First-principles data

Zr2Mo3C3Sn2 (P3m1), at 3 GPa
functional: DFT-PBE
change in volume: -2.342 %

Ga2AlInO6 (R3), at 6 GPa
functional: DFT-PBEsol
change in volume: -2.785 %

trigonal In2AsSb (P3m1, #156), P = 4.5 GPa
functional: DFT (r2SCAN)
change in volume: -7.398 %

tetragonal TiHf2N2O (I4/mmm, #139), P = 8 GPa
functional: DFT-PBEsol
change in volume: -2.691 %